{"formula": "K2SiSeS2", "sg": "C2/m", "xc": "r²SCAN+rVV10", "Bader partial charge averaged over K sites [e]": 0.83, "Bader partial charge averaged over Si sites [e]": 2.57, "Bader partial charge averaged over Se sites [e]": -1.33, "Bader partial charge averaged over S sites [e]": -1.45}
{"formula": "RhI3", "sg": "C2/m", "xc": "r²SCAN shifted to the HSE06 gap with spin–orbit coupling", "calculated E_onset − Eg [eV]": 0.09, "energy at which direct absorption first reaches 10 per micrometre [eV]": 2.07, "direct-transition absorption coefficient α(589 nm) [per μm]": 12, "theoretical maximum power conversion efficiency of a 0.5 μm thick solar cell from direct absorption [%]": 24.8}
{"formula": "CuAuGa", "sg": "Ama2", "xc": "DFT (r2SCAN)", "C11 [GPa]": 131, "C12 [GPa]": 105, "C13 [GPa]": 133, "C22 [GPa]": 151, "C23 [GPa]": 121, "C33 [GPa]": 184}
{"formula": "Rb2Ga2O(BO3)2", "sg": "P21/c", "xc": "r²SCAN with spin–orbit coupling", "Eg (r2SCAN+SOC) [eV]": 4.44}
{"formula": "TlHg2InF8", "sg": "P-1", "xc": "r²SCAN with spin–orbit coupling", "valence-band spin splitting [meV]": 0.00, "valence-band spin-splitting coefficient α [eV Å]": 0.00, "conduction-band spin splitting [meV]": 0.00, "spin-splitting parameter α of the conduction band [eV Å]": 0.00}
{"formula": "Hf5Zr2Co2Pd", "sg": "P4/mbm", "xc": "DFT (r2SCAN)", "Zr-site Vzz [×10²¹ V/m²]": 5.48, "η of the EFG at Zr": 0.22, "Zr quadrupolar coupling magnitude [MHz]": 23.3, "highest ν_NQR(Zr) [MHz]": 6.93, "Co-site Vzz [×10²¹ V/m²]": 8.24, "η of the EFG at Co": 0.22}
{"formula": "Ca2Sc3Ge4", "sg": "Pnma", "xc": "DFT (r2SCAN)", "average Bader volume of Ca [Å^3]": 14.3, "average Bader volume of Sc [Å^3]": 12.4, "average Bader volume of Ge [Å^3]": 32.3}
{"formula": "La2PtSi3", "sg": "P6/mmm", "xc": "DFT (r2SCAN)", "E_form [eV/atom]": -1.10}
{"formula": "C15H18N4O2", "sg": "P-1", "xc": "hybrid DFT (HSE06)", "calculated band gap [eV]": 4.61}
{"formula": "PbMnO3", "sg": "C2/c", "xc": "r²SCAN+U shifted to the HSE06 gap", "589 nm refractive index along an indicatrix axis inclined at 27° to a": 3.05, "refractive index at 589 nm for light polarized along b": 3.11, "principal index of refraction at λ = 589 nm with vibration direction 29° from c": 3.37}
{"formula": "Mn2FeSi", "sg": "F-43m", "xc": "DFT (r2SCAN)", "bulk modulus K [GPa]": 136}
{"formula": "Ca2MgIr2In3", "sg": "Cm", "xc": "DFT (r2SCAN)", "Bader partial charge averaged over Ca sites [e]": 1.38, "Bader partial charge averaged over Mg sites [e]": 1.42, "Bader partial charge averaged over Ir sites [e]": -2.02, "Bader partial charge averaged over In sites [e]": -0.05}
{"formula": "Hf2MoFe5B2", "sg": "P4/mbm", "xc": "DFT (r2SCAN)", "Hf-site Vzz [×10²¹ V/m²]": -10.1, "η of the EFG at Hf": 0.92, "Hf quadrupolar coupling magnitude [MHz]": 820, "highest ν_NQR(Hf) [MHz]": 160, "Mo-site Vzz [×10²¹ V/m²]": -1.09, "η of the EFG at Mo": 0.33}
{"formula": "ordered Hf0.5Ti0.5Al", "sg": "P4/mmm", "xc": "DFT (r2SCAN)", "density of electronic states at εF [per eV per atom]": 0.75}
{"formula": "RbLiBaCl4", "sg": "P21/m", "xc": "r²SCAN+rVV10", "energy separation between the two highest valence bands [eV]": 0.00}
{"formula": "ZrAu6Zn5", "sg": "Cmmm", "xc": "DFT (r2SCAN)", "interband part of Im ε(ω) at a photon energy of 0.5 eV": 96, "interband part of Im ε(ω) at a photon energy of 0.75 eV": 73, "interband part of Im ε(ω) at a photon energy of 1 eV": 48, "interband part of Im ε(ω) at a photon energy of 1.25 eV": 44, "interband part of Im ε(ω) at a photon energy of 1.5 eV": 32, "interband part of Im ε(ω) at a photon energy of 2 eV": 23}
{"formula": "GaAlSeS", "sg": "P3m1", "xc": "r²SCAN+rVV10", "bulk modulus K [GPa]": 33}
{"formula": "Mg2AgAl3", "sg": "P63/mmc", "xc": "DFT (r2SCAN)", "colour parameter L*": 90, "a*": 1, "b*": 0.00, "colour coordinate C* (CIELAB)": 1}
{"formula": "Fe3RuIr12", "sg": "P4/mmm", "xc": "DFT (r2SCAN)", "E_form [eV/atom]": -0.08}
{"formula": "Ba2LaF7", "sg": "P21/c", "xc": "DFT (r2SCAN)", "La–F nearest-neighbor distance [Å]": 2.38, "Ba–F nearest-neighbor distance [Å]": 2.59}
{"formula": "BaVOF5", "sg": "Pbcm", "xc": "DFT (r2SCAN)", "average Bader volume of Ba [Å^3]": 24.1, "average Bader volume of V [Å^3]": 6.1, "average Bader volume of O [Å^3]": 17.3, "average Bader volume of F [Å^3]": 14.4}
{"formula": "Li4Ni3Mn(PO4)4", "sg": "Pm", "xc": "r²SCAN+U", "Ni 3d electron count per atom (filled states)": 8.2, "normalized first moment of the occupied Ni 3d projected density of states about the VBM [eV]": -3.41, "Mn 3d electron count per atom (filled states)": 5.2, "normalized first moment of the occupied Mn 3d projected density of states about the VBM [eV]": -1.98, "P 3p electron count per atom (filled states)": 1.1, "normalized first moment of the occupied P 3p projected density of states about the VBM [eV]": -6.51}
{"formula": "Sc3Co2IrSn3", "sg": "P-62m", "xc": "DFT (r2SCAN)", "bulk modulus K [GPa]": 109}
{"formula": "Ba2AgAu4Sn3", "sg": "P-4m2", "xc": "DFT (r2SCAN)", "spectral extent of optical hyperbolicity [eV]": 0.00, "mean ε2 over 800–2500 nm (interband only, no Drude term)": 27}